fluorinated (-111) surface of monoclinic HfO$_2$ with 18.3 fluorine atoms per square nanometer, one impact of a neutral 25 eV Ar atom, incident at 30° from the normal, on a line that passes 1.72 Å from F 1.0 Å above the top and 1.09 Å from Hf 0.5 Å below the top, slab at 0 K, depths below the host's highest atom, negative above it | r2SCAN molecular dynamics (remark: one trajectory, not a mean) | shortest projectile–atom distance in the 1.2 fs snapshot: 3.24 Å | shortest projectile–atom distance in the 7.1 fs snapshot: 2.72 Å | shortest projectile–atom distance in the 13 fs snapshot: 2.27 Å | shortest projectile–atom distance in the 19 fs snapshot: 2.00 Å | shortest projectile–atom distance in the 25.1 fs snapshot: 2.06 Å | shortest projectile–atom distance in the 31.5 fs snapshot: 1.94 Å